Simulation summary

unsupported (010) nanosheet comprising 6 cationic layers of antipolar Pbca-Hf0.5Zr0.5O2, indices based on a 10.0 × 5.2 × 5.1 Å unit cell, alternating Hf/Zr layers, 2 NH substituted for O per 51 Å² on each side by one-shot HSE06 on r2SCAN+rVV10 orbitals and geometries (remark: not checked against measurements; sensitive to the arrangement of H; the k-mesh can miss a band edge) => IE (higher-E_vac face) 7.32 eV, E_vac − E_VBM at the surface with the lower E_vac 7.17 eV, electron affinity Eea of the termination with the higher vacuum energy 2.89 eV, EA (lower-vacuum-level face) 2.73 eV, calculated Eg (counting any surface states) 4.4 eV